compound  symmetry  system  theory  remark  result  measured
B1 indium antimonide  -  -  PW91  doubtful: the k-mesh, or the interpolation on it, may be too coarse  DOS within ~0.2 eV of EF 0.627 states/eV per atom; ⟨vF⟩ 9.963 10⁵ m/s  -
Nb8C5  R-3m  -  rev-vdW-DF2  -  calculated band gap 0.00 eV  -
ScIn2GaN4  Cm  at 2.5 GPa  GGA-PBEsol  -  a-axis lattice constant 12.45 Å; lattice parameter b 3.410 Å; cell parameter along the c axis 5.907 Å; mass density 5.995 g/cm^3; nearest-neighbor distance averaged over all atoms 2.026 Å; min. Sc–1NN distance 2.045 Å  -
HgPbSTe  R3m  -  optB86b-vdW  -  calculated band gap 0.00 eV  -
Sr2TiMnSe6  Fm-3m  -  DFT-LDA  -  DOS within ~0.2 eV of EF 0.484 states/eV per atom; spin polarisation near the Fermi level 15.15 %; largest on-site spin moment 2.681 μB  -
Ga2NP  R3m  -  GGA-PBE  -  volume per atom 16.4 Å³ per atom  -
zirconium carbide (ZrC)  P-6m2  -  r²SCAN  -  ΔHf -0.31 eV per atom  ZrC (cubic, NaCl-type, Fm-3m): formation enthalpy -202.1 kJ/mol
NdFeAgSi3  P-6m2  -  PET-OMat-S (machine-learned potential)  without LO-TO splitting  highest optical phonon frequency at Γ 407 1/cm  -